Computed values

| formula | case | theory | remark | IP_vert [eV] | AEA [eV] | vertical photodetachment energy of the anion [eV] |
|---|---|---|---|---|---|---|
| gaseous TeMe(NHtBu) | name: (tert-butylamido)(methyl)tellurium | PBE0-D3(BJ)//ωB97X-D3(BJ) | not checked against measurements | 7.62 | 0.14 | 1.34 |